At the DFT (PBEsol) level, Si3C2Ge in Cm shows a density of states within about 0.4 eV of the Fermi level of 0.137 states/eV per atom. According to DFT (PBEsol), Cu₃Fe₆Ni₂Pd in P4/mmm (biaxial ε∥ = -0.75%, (001) plane) has a density of states within about 0.4 eV of the Fermi level of 0.820 states/eV per atom, a spin polarisation near the Fermi level of -46.65 %, a largest spin moment on one atom of 2.699 μB, an energy relative to the unstrained cell of 1.126 meV/atom and a mean in-plane stress, positive in tension of -1.908 GPa. According to r2SCAN meta-GGA, 4Hb-TaSe2 in P63/mmc has a density of states within about 0.4 eV of the Fermi level of 0.532 states/eV per atom. At the TM level, AlCo₈Nb₂Ni in P3m1 shows a density of states within about 0.4 eV of the Fermi level of 1.236 states/eV per atom, a spin polarisation near the Fermi level of -26.92 % and a largest spin moment on one atom of 1.472 μB.